Simulation summary

At the DFT-PBEsol level, Ti substituting for Tm in TmH3 (P63/mmc) (1 in 6) shows a density of states N(E) averaged over approximately EF ± 0.4 eV of 1.216 states/eV per atom, a spin polarisation in the vicinity of the Fermi level of -94.88 %, a net spin magnetisation per cell of 7.984 μ_B and a highest spin magnetic moment among all atomic sites of 1.578 μ_B.